Simulation summary

crystal & system & theory & remark & lower limit of log10 of the uptake rate on Co(0001) over that on SiOCH (150 °C) & upper limit of log10 of the uptake rate on Co(0001) over that on SiOCH (150 °C) \\
\hline
bare Co(0001) versus methylated amorphous SiO2 (a model of SiOCH), with 2.8 Si-CH3 and 1.4 OH per nm² & initial uptake of bis(ethylcyclopentadienyl)ruthenium after the inhibitor ethanol (100 Pa; a full layer wherever it stays), precursor at 10 Pa & transition-state theory on r²SCAN+rVV10 (no better than guessing on published processes) & this method missed its lab check on sticking probabilities; first steps on ideal surfaces, not a film's selectivity; one patch of a glass that a learned potential made; the limits are for a further step that takes 1 s or no time; the slab may have a lower form; this approach missed its lab check on selectivity; uptake on Co(0001) is rough; uptake on SiOCH is rough & -8.0 & -4.1 \\